crystal	space group	system	method	remark	result
α-Al2O3	R-3c	N on O's site, charge -1, no free-carrier scattering, 1e20 defects/cm³, averaged over directions	r²SCAN + T-matrix and Boltzmann transport	this method missed its lab check on dopants that give free carriers	κ<sub>L</sub> (300 K, defect mass perturbation only) 39.5 W/m-K
β-Ga2O3	C2/m	N on O's site, threefold (two tetrahedral Ga neighbors) O site, charge -1, no free-carrier scattering, 1e20 defects/cm³, averaged over directions	r²SCAN + T-matrix and Boltzmann transport	this method missed its lab check on dopants that give free carriers; the defect's scattering is probably a little low	lattice contribution to thermal conductivity at 300 K including boundary scattering with L<sub>b</sub> = 20 nm 5.94 W/m-K; lattice contribution to thermal conductivity at 300 K including boundary scattering with L<sub>b</sub> = 100 nm 9.79 W/m-K; lattice contribution to thermal conductivity at 300 K including boundary scattering with L<sub>b</sub> = 1000 nm 14.9 W/m-K
4H-CSi	-	Te-on-C substitution, 4H polytype, quasi-cubic (k) C site, neutral, averaged over directions	PBEsol (partly with r²SCAN force constants) + T-matrix and Boltzmann transport	the same calculation in r2SCAN missed its lab check; from a small supercell, whose images affect the defect strongly	κ<sub>L</sub> at 300 K with 1 × 10¹⁷ defects/cm³ 419 W/m-K; κ<sub>ph</sub> (T = 300 K, n<sub>def</sub> = 1 × 10¹⁸ cm⁻³) 385 W/m-K; κ<sub>ph</sub> (T = 300 K, n<sub>def</sub> = 1 × 10¹⁹ cm⁻³) 281 W/m-K; k<sub>ph</sub> (300 K, defect conc. 1e20 cm⁻³) 125 W/m-K
cubic BP	-	O-on-P substitution, neutral, 1 unpaired electron, 1e20 defects/cm³	PBEsol (partly with r²SCAN force constants) + T-matrix and Boltzmann transport	the same calculation in r2SCAN missed its lab check; leaves out scattering by the defect's spin or reorientation; from a small supercell, whose images affect the defect strongly	lattice contribution to thermal conductivity at 300 K including boundary scattering with L<sub>b</sub> = 20 nm 27.7 W/m-K; lattice contribution to thermal conductivity at 300 K including boundary scattering with L<sub>b</sub> = 100 nm 66.6 W/m-K; lattice contribution to thermal conductivity at 300 K including boundary scattering with L<sub>b</sub> = 1000 nm 133 W/m-K
zinc-blende InP	F-43m	As-on-In substitution, neutral, 1e20 defects/cm³	HSE06 (partly with r²SCAN force constants) + T-matrix and Boltzmann transport	the same calculation in r2SCAN missed its lab check; from a small supercell, whose images affect the defect strongly	lattice contribution to thermal conductivity at 300 K including boundary scattering with L<sub>b</sub> = 20 nm 3.53 W/m-K; lattice contribution to thermal conductivity at 300 K including boundary scattering with L<sub>b</sub> = 100 nm 6.74 W/m-K; lattice contribution to thermal conductivity at 300 K including boundary scattering with L<sub>b</sub> = 1000 nm 10.6 W/m-K
GaInO<sub>4</sub>Zn	R3m	Ti-on-Ga substitution, ordered model, charge +1, no free-carrier scattering, 1e20 defects/cm³	r²SCAN + T-matrix and Boltzmann transport	this method missed its lab check on dopants that give free carriers; the defect's scattering is probably a little low; the real, disordered material conducts heat much less well	κ<sub>L</sub> (⊥ c, 300 K) 26.5 W/m-K; κ<sub>L</sub> ∥ c at 300 K 19.3 W/m-K
zinc-blende GaSb	-	C-on-Sb substitution, charge -1, no free-carrier scattering, 1e20 defects/cm³	HSE06 (partly with r²SCAN force constants) + T-matrix and Boltzmann transport	the same calculation in r2SCAN missed its lab check on dopants that give free carriers	κ<sub>L</sub> (300 K, defect mass perturbation only) 29.6 W/m-K
Si-I	-	substitutional Hf atom, neutral, Hf relaxed off the site, 1e20 defects/cm³	HSE06 (partly with r²SCAN force constants) + T-matrix and Boltzmann transport	the same calculation in r2SCAN missed its lab check; from a small supercell, whose images affect the defect strongly	lattice contribution to thermal conductivity at 300 K including boundary scattering with L<sub>b</sub> = 20 nm 11.5 W/m-K; lattice contribution to thermal conductivity at 300 K including boundary scattering with L<sub>b</sub> = 100 nm 18.9 W/m-K; lattice contribution to thermal conductivity at 300 K including boundary scattering with L<sub>b</sub> = 1000 nm 24.6 W/m-K